Simulation summary

## B3 Fe4 (C2/c)
r2SCAN results
shortest B–B distance: 1.80 angstrom
shortest Fe–B bond length: 2.04 angstrom